First-principles data

PBE gives zinc-blende aluminum antimonide (110) (11.0 Å thick layer) a mean NN distance of 2.683 Å, a film thickness measured between the outermost atomic centers of 9.327 Å and a minimum interatomic distance of 2.661 Å. PBE predicts that Rb2PdC2 (11-20) (space group No. 164) (5.5 Å thick layer) has a mean NN distance of 2.089 Å, a film thickness measured between the outermost atomic centers of 3.469 Å and a minimum interatomic distance of 1.272 Å. PBEsol predicts that the (100) surface of Sc3AlN4 (space group I4/mmm) (8.8 Å film) has a mean NN distance of 2.099 Å, a film thickness measured between the outermost atomic centers of 6.612 Å and a minimum interatomic distance of 2.022 Å. PBE predicts that Sc2Pb (10-10) (space group No. 194) (17.8 Å thick layer) has a mean NN distance of 3.008 Å, a film thickness measured between the outermost atomic centers of 16.38 Å and a minimum interatomic distance of 2.954 Å. rev-vdW-DF2 gives a sheet of PbSi4C4Sn (space group R3m) (1 layer) a mean NN distance of 2.028 Å, a geometric thickness (center to center of the outermost atoms) of 13.20 Å and a length of lattice vector a of 3.129 Å. PBE predicts that a (0001) film of AgCu3O2 (about 12 Å thick (on the ordered crystal's own axes), with Se for the outermost O) has a mean NN distance of 1.973 Å and a dNN between a substituted site and the rest of the film of 2.270 Å. PBE predicts that tungsten mononitride (10-10) (space group No. 186) (5.1 Å thick layer) has a mean NN distance of 1.914 Å, a film thickness measured between the outermost atomic centers of 3.468 Å and a minimum interatomic distance of 1.914 Å. PBE predicts that ordered Mg0.5Zn0.5Te (11-20) (space group No. 156) (11.2 Å thick layer) has a mean NN distance of 2.690 Å, a film thickness measured between the outermost atomic centers of 9.618 Å and a minimum interatomic distance of 2.594 Å. PBEsol predicts that the (010) surface of LaCN2Cl (space group P21/m) (4.0 Å film) has a mean NN distance of 1.779 Å, a film thickness measured between the outermost atomic centers of 3.847 Å and a minimum interatomic distance of 1.213 Å. PBE predicts that BAlSb2 (11-20) (space group No. 160) (6.1 Å thick layer) has a mean NN distance of 2.262 Å, a film thickness measured between the outermost atomic centers of 4.857 Å and a minimum interatomic distance of 1.717 Å. PBE predicts that orthorhombic palladium monogermanide (010) (5.4 Å thick layer) has a mean NN distance of 2.491 Å, a film thickness measured between the outermost atomic centers of 3.401 Å and a minimum interatomic distance of 2.489 Å. rev-vdW-DF2 gives an atomically thin sheet of PbBrI (space group No. 160) (thickness 1 layer) a mean NN distance of 3.123 Å, a geometric thickness (center to center of the outermost atoms) of 3.603 Å and a length of lattice vector a of 4.477 Å. r2SCAN gives Na3Cl2Br (110) (space group No. 139) (8.6 Å thick layer) a mean NN distance of 2.787 Å, a film thickness measured between the outermost atomic centers of 6.116 Å and a minimum interatomic distance of 2.737 Å. PBE predicts that ordered ZnS0.5Se0.5 (11-20) (space group No. 156) (9.9 Å thick layer) has a mean NN distance of 2.347 Å, a film thickness measured between the outermost atomic centers of 8.403 Å and a minimum interatomic distance of 2.264 Å. PBE predicts that L12 ZrIr3 (111) (6.9 Å thick layer) has a mean NN distance of 2.752 Å, a film thickness measured between the outermost atomic centers of 4.567 Å and a minimum interatomic distance of 2.739 Å. PBEsol predicts that the (0001) surface of InCu3O2 (space group R-3m) (6.5 Å film) has a mean NN distance of 1.911 Å, a film thickness measured between the outermost atomic centers of 4.035 Å and a minimum interatomic distance of 1.818 Å.